Calculated properties

crystal	case	functional	remark	core-level Ga 2p binding-energy shift (relative to its element's mean in the defect-free film) [eV]
amorphous Ga-Zn oxide (Ga:Zn = 1:5)	Ga atom (neighbours O at 1.82, 1.84, 1.88 and 1.89 Å; nearest metal Zn at 3.05 Å; 2.28 Å from the defect) at interstitial H (charge +1; as a hydroxyl; nearest metals Ga at 2.3 Å, Zn at 2.6 Å, Ga at 2.7 Å, Zn at 2.9 Å and Zn at 3.1 Å)	HSE06 ΔSCF on r2SCAN geometries	not checked against measurements; a learned potential made the glass; without the cell's charged background, about 0.2 eV higher per unit of positive charge	0.00
amorphous ternary oxide containing indium and gallium in a mole ratio of 2 to 1	Ga atom (with a share of the trapped electrons; neighbours O at 1.88, 1.95 and 1.98 Å; nearest metal In at 2.60 Å; 2.37 Å from the defect) at interstitial H (charge -1; as a hydroxyl; nearest metals Ga at 2.4 Å, In at 2.7 Å, In at 2.8 Å, In at 2.8 Å and In at 3.2 Å)	r2SCAN ΔSCF	not checked against measurements; a learned potential made the glass; it may ionize in a larger cell; metals trap two of the electrons, and in HSE06 such forms are almost never as stable as charge +1; without the cell's charged background, about 0.2 eV higher per unit of positive charge	-0.38